DFT results

formula  symmetry  system  functional  remark  result
4H-SiC  -  N_{C} center (site 2 of 2), biaxial ε∥ = -1% on (0001), doping level 1/16  PW91  doubtful  total magnetic moment per cell 0.179 μB; max. atomic spin moment ms 0.011 μB
Al3InO6  R3  neutral Al interstitial, 40-atom cell  mBJ  doubtful  total magnetic moment per cell 1 μB
monoclinic gallium aluminum nitride (GaAl₂N₃)  Cm  v_{Al}⁰ center (site 4 of 4), cell size N_atoms = 36  DFT-PBEsol  -  total magnetic moment per cell 3.001 μB; max. atomic spin moment ms 0.434 μB
monoclinic potassium platinum sulfide (K₂PtS₂)  C2/m  Cu_{Pt} center, substituted fraction x = 1/7  DFT (LDA)  -  total magnetic moment per cell 1.001 μB; max. atomic spin moment ms 0.309 μB
cubic Mg₄TeSe₃  P4̄3m  Sb_{Se} center, substituted fraction x = 1/12  DFT-PBEsol  -  total magnetic moment per cell 0.998 μB; max. atomic spin moment ms 0.238 μB
trigonal CeOS  P3m1  v_{S}⁰ center (site 3 of 3), cell size N_atoms = 36  DFT-r2SCAN  -  total magnetic moment per cell 2 μB; max. atomic spin moment ms 0.459 μB
beta-GaS  P63/mmc  neutral Ga vacancy, 32-atom cell  DFT (LDA)  doubtful: the moment doesn't fit the electron count, so bands are partly filled on this k-mesh  total magnetic moment per cell 0.815 μB; max. atomic spin moment ms 0.078 μB
monoclinic magnesium zinc oxide (Mg₃ZnO₄)  C2/m  Cu_{Zn} center, substituted fraction x = 1/4  mBJ  -  total magnetic moment per cell 1 μB; max. atomic spin moment ms 0.799 μB
rhombohedral In₂PAs  R3m  v_{P}⁰ center, cell size N_atoms = 28  DFT-PBE  doubtful  total magnetic moment per cell 0.244 μB; max. atomic spin moment ms 0.019 μB
InAlAs2  Ima2  neutral Al-on-As antisite (next to 1 Al and 3 In), 32-atom cell  PBE+D3(BJ)  doubtful: the moment doesn't fit the electron count, so bands are partly filled on this k-mesh  total magnetic moment per cell 0.584 μB; max. atomic spin moment ms 0.175 μB
rhombohedral lithium magnesium hydride (LiMgH₃)  R3c  v_{Mg}⁰ center, cell size N_atoms = 70  DFT-r2SCAN  -  total magnetic moment per cell 2 μB; max. atomic spin moment ms 0.136 μB
trigonal potassium titanium fluoride (K₂TiF₆)  P3̄m1  Fᵢ⁰ center, cell size N_atoms = 27  DFT-r2SCAN  -  total magnetic moment per cell 1 μB; max. atomic spin moment ms 0.393 μB
Mg3Zn5O8  Amm2  Ni substituting for Zn (site 1 of 3), 20% Ni  DFT (LDA)  -  total magnetic moment per cell 2.004 μB; max. atomic spin moment ms 1.466 μB
ScYO3  C2/m  neutral Y vacancy, 30-atom cell  DFT-PBEsol  -  total magnetic moment per cell 2.999 μB; max. atomic spin moment ms 0.522 μB
BiSb₃Se₆  -  Sn_{Sb} center (site 1 of 3) in a sheet, substituted fraction x = 1/6  TPSS  doubtful: the moment doesn't fit the electron count, so bands are partly filled on this k-mesh  total magnetic moment per cell 0.777 μB; max. atomic spin moment ms 0.154 μB
monoclinic scandium gallium aluminum nitride (ScGaAl₂N₄)  Pm  Cd_{Ga} center, substituted fraction x = 1/4  DFT-r2SCAN  -  total magnetic moment per cell 1 μB; max. atomic spin moment ms 0.149 μB